First-principles data

compound, space group, case, functional, remark, result
Hf3Si3N8, "C2, No. 5", -, r2SCAN, -, ΔHf -1.45 eV atom⁻¹
Sn2SSe3, -, nanosheet, PBE, -, ionization potential 6.07 eV
SnGeO2, -, nanosheet, PBEsol, -, electron affinity 2.58 eV
indium gallium aluminum phosphide (InGa2Al3P6), "P31m, No. 157", -, PBE, without LO-TO splitting, highest phonon wavenumber at q = 0 (without LO–TO splitting) 411 cm⁻¹
HfNbTi2O8, Cmmm, -, r2SCAN, -, cell volume per atom 11.4 A^3/atom
La2GeSiO7, "Cm, No. 8", -, SevenNet-0 (machine-learned potential), -, lowest ω_opt(Γ) (< 0 if imaginary) 59.47 cm⁻¹
KLuS2 (potassium lutetium sulfide), "R-3m, No. 166", +3% biaxial strain in the (10-10) plane, PET-OMat-S+D3(BJ) (machine-learned potential), -, strain energy 13.00 meV atom⁻¹; average in-plane stress (tensile positive) 2.753 GPa
Hf2GeSiO8, "C2/m, No. 12", -, PBEsol, -, directionally averaged hole effective mass (harmonic mean) 1.680 mₑ